Formula & Symmetry & System & Theory & Result \\
\hline
Mg2GaPN4 & Pmn21 & (230) surface & r2SCAN meta-GGA & surface energy 1.6 J/m² \\
Nb-Co-Ga compound Nb2Co3Ga & P6_3/mmc, No. 194 & (11-21) facet & r2SCAN meta-GGA & surface energy 2.6 J/m² \\
BaMn2(PO4)2 & R-3, No. 148 & - & r²SCAN+U & free path beyond which half of the heat is carried at 300 K by the Boltzmann equation in r2SCAN+U 9.0 nm; share of the heat-carrying phonons' scattering that is by four-phonon collisions at 300 K by the Boltzmann equation in r2SCAN+U 11.8 % \\
Ba3GeO & Pnma & - & r2SCAN meta-GGA & shear modulus 22 GPa; Young's modulus 56 GPa \\
zircon-type ZrSiO4 & - & - & an optimally tuned hybrid (PBE-based, with a spin-orbit correction) & calculated excess of the least direct gap over the band gap, by the optimally tuned hybrid 0.32 eV \\
Y-Rh-Hg compound Y3Rh4Hg & R-3m, No. 166 & (01-15) facet & DFT (PBEsol) & surface energy 1.6 J/m² \\
Ga2Ti5N3 (gallium titanium nitride) & R-3m, No. 166 & - & r²SCAN+DMFT at 600 K with no U on the anions, paramagnetic, from the conductivity under 0.5 eV & plasma energy of the conductivity under 0.5 eV by DMFT 3.79 eV \\
U-Mn compound UMn & Fd-3m, No. 227 & (331) facet & DFT (PBEsol) & surface energy 2.5 J/m² \\
Sc3SnN2 & P63/mmc & - & r²SCAN with the coupling to phonons & Sommerfeld coefficient γ in r2SCAN 3.55 mJ/(mol K²) \\
Sc4GaS2 (scandium gallium sulfide) & Cmcm, No. 63 & - & r2SCAN meta-GGA & formation energy -1.5 eV per atom \\
HfCrB4 (hafnium chromium boride) & P6/mmm, No. 191 & - & r2SCAN meta-GGA & density 8.54 g/cm³; energy above competing phases 34 meV/atom; cohesive energy 6.44 eV/atom; states at Fermi level 0.21 per eV per atom \\
Mg2ScCr3S8 (magnesium scandium chromium sulfide) & R-3m, No. 166 & - & r²SCAN+rVV10 & shear modulus 32 GPa; Young's modulus 85 GPa \\